{"formula": "Li₃Al₂GaO₆", "sg": "Cm", "xc": "r2SCAN meta-GGA", "static εr": 8}
{"formula": "Li₂SnF₆", "sg": "P4₂/mnm", "case": "(001) facet, 13.8 Å thin film", "xc": "HSE06 hybrid DFT", "mean nearest-neighbour distance [angstrom]": 1.957, "distance between the top and bottom atomic planes of the slab [angstrom]": 12.09, "shortest interatomic distance [angstrom]": 1.862}
{"formula": "TaNbO₅", "sg": "C2", "case": "H-for-O substitution (site 1 of 6), 1 out of 20", "xc": "r2SCAN meta-GGA", "length of lattice vector a [angstrom]": 12.92, "b-axis lattice constant [angstrom]": 4.868, "unit-cell parameter c [angstrom]": 5.539, "mean dopant–neighbour distance over the 3 closest atoms [angstrom]": 2.157, "volume change per atom [%]": 0.438}
{"formula": "CaHfV2O8", "sg": "I-4m2", "case": "(100) surface, 3.5 Å film", "xc": "PBEsol+U", "EA [eV]": 4.0}
{"formula": "Cd3AlGa2As3Se3", "sg": "Cm", "xc": "DFT (PBEsol)", "V/N [Å^3/atom]": 25}
{"formula": "Pt₂Al₃", "sg": "P3̄m1", "xc": "r2SCAN meta-GGA", "electronic density of states near the Fermi level (within about 0.4 eV) [states/eV per atom]": 0.180}
{"formula": "NbMoSe₄", "sg": "C2/m", "case": "freestanding sheet, layer count 1", "xc": "rVV10", "computed bandgap energy [eV]": 0.0}
{"formula": "Sc₂HfRu₃", "sg": "P4/mmm", "case": "(101) facet, 9.1 Å thin film", "xc": "r2SCAN meta-GGA", "surface energy σ [J/m2]": 2.5}
{"formula": "Rb₂Sb₂Al₂O₇", "sg": "P3̄m1", "xc": "DFT-LDA", "computed max. energy gap near EF [eV]": 3.567, "computed energy separation between the highest filled and lowest empty states [eV]": 3.567}
{"formula": "CsCuF3", "sg": "I4/mcm", "case": "neutral Cu vacancy, 30-atom cell, from the pure elements", "xc": "r2SCAN+SOC", "remark": "doubtful: it includes the strain energy of another functional's geometry", "energy of formation [eV]": 2.0}
{"formula": "kotulskite (PdTe)", "sg": "P6₃/mmc", "case": "(101̄0) facet, 3.6 Å thin film", "xc": "r2SCAN meta-GGA", "WF [eV]": 4.8}
{"formula": "eulytite-type Bi₄Ge₃O₁₂", "case": "In-for-Ge substitution, 1 out of 6", "xc": "r2SCAN meta-GGA", "length of lattice vector a [angstrom]": 10.60, "mean dopant–neighbour distance over the 4 closest atoms [angstrom]": 2.035, "volume change per atom [%]": 1.570}
{"formula": "Sr₂CuO₂ClBr", "sg": "I4mm", "case": "(100) facet, 5.9 Å thin film", "xc": "r2SCAN meta-GGA", "mean nearest-neighbour distance [angstrom]": 2.449, "distance between the top and bottom atomic planes of the slab [angstrom]": 4.139, "shortest interatomic distance [angstrom]": 1.874}
{"formula": "Co2Ga2Sn", "sg": "P-3m1", "case": "(0001) surface, 9.7 Å film", "xc": "DFT (PBEsol)", "surface energy σ [J/m2]": 1.6}
{"formula": "TaVSe₅", "sg": "Pmn2₁", "xc": "rev-vdW-DF2", "heat of formation [eV atom⁻¹]": -0.4}
{"formula": "Ag14SnGe", "sg": "Amm2", "case": "neutral Ag vacancy (site 5 of 7), 32-atom cell", "xc": "r2SCAN meta-GGA", "electronic density of states near the Fermi level (within about 0.4 eV) [states/eV per atom]": 0.292}
{"formula": "In2Si2O7", "sg": "C2/m", "case": "As substituting for O (site 3 of 3), 1 in 28", "xc": "BEEF-vdW", "net μ_spin per cell [μ_B]": 1, "max. atomic spin moment ms [μ_B]": 0.350}
{"formula": "Ba₂LaNbO₆", "sg": "R3̄", "case": "Ti-for-Nb substitution, 1 out of 4", "xc": "DSH", "computed max. energy gap near EF [eV]": 3.298, "net μ_spin per cell [μ_B]": 1, "max. atomic spin moment ms [μ_B]": 0.177}
{"formula": "Sr₅Sn₂", "case": "(001)-cut slab, around 8 angstroms thick, outermost tin swapped out for aluminum", "xc": "DFT (PBEsol)", "electronic density of states near the Fermi level (within about 0.2 eV) [states/eV per atom]": 0.996}
{"formula": "BaGe₇As₆P₆", "sg": "P1̄", "xc": "r2SCAN meta-GGA", "heat of formation [eV atom⁻¹]": -0.2}
{"formula": "Al₅P₄As", "sg": "Cm", "case": "(010) facet, 3.9 Å thin film", "xc": "r2SCAN+D4", "EA [eV]": 3.6}
{"formula": "Y₄BSe₂S", "sg": "Cmmm", "xc": "r2SCAN meta-GGA", "ρ_calc [g/cc]": 5.137, "mean nearest-neighbour distance [angstrom]": 2.728, "length of lattice vector a [angstrom]": 8.045, "b-axis lattice constant [angstrom]": 11.30, "unit-cell parameter c [angstrom]": 3.956, "average distance d_avg from Se to the 6 nearest atoms [angstrom]": 2.830}
{"formula": "ThOs₂", "sg": "Fd3̄m", "case": "Y-for-Th substitution, 12.5% Y-doped", "xc": "r2SCAN+D3(BJ)", "electronic density of states near the Fermi level (within about 0.4 eV) [states/eV per atom]": 0.862}
{"formula": "K₂TlBr₃", "sg": "Immm", "case": "(001) facet, 7.0 Å thin film", "xc": "MACE-MPA-0 (machine-learned potential)", "surface energy σ [J/m2]": 0.3}
{"formula": "C40 WSi₂", "case": "Pt-for-W substitution, 1 out of 9", "xc": "DFT (PBEsol)", "computed energy separation between the highest filled and lowest empty states [eV]": 0.000}
{"formula": "LiZnCl₃", "sg": "Cmc2₁", "case": "freestanding sheet, layer count 1", "xc": "vdW-DF3-opt2", "effective mass of electrons [m0]": 0.50}
{"formula": "NbSn₂", "sg": "I4/mcm", "case": "(100) facet, 10.3 Å thin film", "xc": "r2SCAN meta-GGA", "WF [eV]": 4.6}
{"formula": "Ca₃SO₅", "sg": "Imm2", "xc": "HSE06 hybrid DFT", "heat of formation [eV atom⁻¹]": -1.9}
{"formula": "PtCu3", "sg": "Pm-3m", "case": "Ti substituting for Pt, 1 in 8", "xc": "DFT (PBEsol)", "substitution energy [eV]": 0.4}
{"formula": "NaLaSe₂", "sg": "R3̄m", "case": "(101̄0) facet, 12.5 Å thin film", "xc": "DFT-LDA", "ionization potential [eV]": 4.8}
{"formula": "Li2PdBr6", "sg": "P-31m", "case": "neutral Li-on-Br antisite, 27-atom cell", "xc": "HSE06+D3(BJ)", "remark": "doubtful", "computed max. energy gap near EF [eV]": 1.206}
{"formula": "Pd₂AuZn", "case": "(110)-cut slab, around 9 angstroms thick, outermost gold swapped out for silver", "xc": "r2SCAN meta-GGA", "WF [eV]": 4.7}